formula, theory, E − E_start [eV]
α-quartz SiO2 with 2 extra O and 2 extra H (configuration 093488), r²SCAN, 0.07
"SiC: 4H-SiC with 2 C and 1 O added, and 1 Si removed, in charge state −1, structure ad5ee1", PBEsol, 0.50
"HfO2: monoclinic HfO2 with 1 Si and 2 H added, and 1 Hf and 1 O removed, in charge state −2, structure c2a1cd", r²SCAN, -3.26
"Si: silicon with 1 Al added and 3 Si removed, in charge state +1, structure 464ad7", PBEsol, -0.54
"AlN: AlN with 1 Ge added, and 1 Al and 2 N removed, in charge state −1, structure fec0ef", PBEsol, -0.79
"ZrO2: monoclinic ZrO2 with 2 C and 1 Y added, and 1 Zr removed, in charge state −1, structure aeeff2", PBEsol, -0.38
"BN: monolayer hexagonal BN with 1 B, 1 F and 1 O added, and 2 N removed, structure 451ef9", r²SCAN, -0.63
"GaSb: GaSb with 2 Si added, and 1 Ga and 2 Sb removed, in charge state −2, structure 8c1900", r²SCAN, -1.14
"Ge: germanium with 2 O added and 1 Ge removed, in charge state −2, structure bb4e51", r²SCAN, -0.41
"GaN: GaN with 2 Mg added, and 2 Ga and 1 N removed, in charge state −1, structure fe4d40", PBEsol, -0.58
"MoSe2: monolayer MoSe2 with 3 O and 1 H added, and 1 Se removed, structure 61cad9", PBEsol, 0.15
"TiN: the TiN(001) surface with 1 Al and 2 H added, structure ab9d4a", r²SCAN, -1.38
"MoS2: monolayer MoS2 with 1 Ni and 3 O added, structure 9ac0f4", PBEsol, -0.33